monoclinic ZrO₂, Mn incorporated on the Zr sublattice (Mn_Zr), charge 0, spin 3/2, about C1 symmetry, nucleus: Zr with 7 O at 2.06 to 2.28 Å, 3.3 Å from the atom with the most spin
functional: PBEsol on HSE06 geometries
remark: not checked against measurements
quadrupole coupling eQVzz/h of ⁹¹Zr: -30.2 MHz